Simulation summary

compound, symmetry, functional, remark, min. optical phonon freq. at Γ (imag. as negative) [cm^-1]
Cu₂SiSe₄, #121, PBEsol, -, 71.30
Hg₂Zn₃Se₃Te₂, #160, PBEsol, -, 18.78
Ta₃Ru₄Al, #166, PBEsol, -, 86.75
TiAuAl, I4mm, EAM (force field), doubtful: it relaxed to a cell whose proportions differ from the given one's by over 8%, 96.16
ScZrZn₂, #63, PBEsol, -, 57.67
Ti₄InGa, #12, PBEsol, -, 98.90
Ag₅Cu₃, #12, MEAM (force field), -, 61.70
Cs₂CdGeTe₄, #121, PET-MAD-S 1.6 (machine-learned potential), -, 34.86
YTiF₆, #225, SevenNet-0 (machine-learned potential), -, -25.16
KTlCl2, R3m, SevenNet-l3i5 (machine-learned potential), -, 39.95
LaRuFeSi2, I-4m2, PBEsol, -, 137.4
Sr₅SnSe₆, #12, SevenNet-0 (machine-learned potential), -, 39.76
FrLi2As, Pmmn, BLYP, -, 23.18
RuNi₂Ga₃, #123, PBEsol, -, 84.84
TlMnSbI₆, #149, SevenNet-0 (machine-learned potential), -, 21.15
La₂Ag₂SiSn, #156, PBEsol, -, 69.68